Calculated properties

trigonal AuCuSn2 intermetallic (P3m1), [0001] axis strained uniaxially by +1% by PBEsol (remark: doubtful) → energy relative to the unstrained cell 0.920 meV/atom, uniaxial stress, positive in tension 1.446 GPa
monoclinic Al2PAs (Cm), [100] axis strained uniaxially by +1% by rev-vdW-DF2 (remark: doubtful: it includes the strain energy of another functional's geometry) → energy relative to the unstrained cell 0.042 meV/atom
GeSi2N4 (Pm), +1% biaxial strain in the (100) plane by PET-OMat-S (machine-learned potential) → energy relative to the unstrained cell 2.761 meV/atom, mean in-plane stress, positive in tension 3.905 GPa
orthorhombic MgHf2O5 (magnesium hafnium oxide) (Cmcm), [010] axis strained uniaxially by -2.4% by r²SCAN → energy relative to the unstrained cell 5.266 meV/atom, uniaxial stress, positive in tension -5.171 GPa